[PBEsol] Ta2S3, (110) film, about 11 Å thick, with V for the outermost Ta: E_vac − E_VBM = 3.53 eV
[HSE06] (010) Ag₂CdSiS₃Te surface [Cm], 15.7 Å film: average nearest-neighbour interatomic distance = 2.332 Å, slab thickness between the outermost nuclei = 15.62 Å, shortest interatomic distance = 2.063 Å
[r2SCAN+SOC] (001) CaNi₄Ge₆ surface [I4̄2m], 8.7 Å film: workfunction = 4.53 eV
[r2SCAN] chalcopyrite ZnSiAs2 [I-42d], Ge substituting for Zn, 6.25% Ge: net magnetic moment of the simulation cell (spin only) = 0.000 μB, largest local spin magnetic moment μ_spin = 0.000 μB
[BLYP] (100) CuZrP₂ surface [P4/nmm], 5.3 Å film: workfunction = 4.00 eV
[r2SCAN+rVV10] TaVPd₆ [P4/mmm], hafnium atom occupying a tantalum lattice site, 1 in 4: energy of substitution = -1.66 eV
[MACE-MPA-0 (machine-learned potential)] MnReAu₂Ga₄ [C2/m]: average volume per atom = 16.3 Å3/atom
[MACE-MPA-0 (machine-learned potential)] In₇GaS₈ [Pm]: Hill-averaged shear modulus G_H = 9.27 GPa, Hill-averaged Young's modulus = 23.34 GPa, ν_VRH = 0.258
[r2SCAN+D3(BJ)] Hf₃S₅Te [P3m1] (remark: doubtful): density of electronic states g(E) within roughly 0.4 eV on either side of the Fermi level = 0.177 states/eV per atom
[PBEsol] YbIr2 [Fd-3m], neutral Yb-on-Ir antisite, 24-atom cell, Ir-rich: ΔE_f = 2.55 eV
[HSE06] Sr2Rh5Ge4 [Fmmm], Sn substituting for Ge, 1 in 12: density of electronic states g(E) within roughly 0.4 eV on either side of the Fermi level = 0.265 states/eV per atom
[r2SCAN+rVV10] akimotoite (MgSiO₃), iron atom occupying a silicon lattice site, 1 in 14: energy of substitution = 5.26 eV